Computed values

Calculations on the Ru(0001)–C54-structured TiSi₂(111) interface with r²SCAN+rVV10 (remark: this method failed its lab check) yield a work of separation of 4.37 J/m², a work of adhesion (at most twice the metal's surface energy) of 4.37 J/m² and a contact angle of 70 degrees.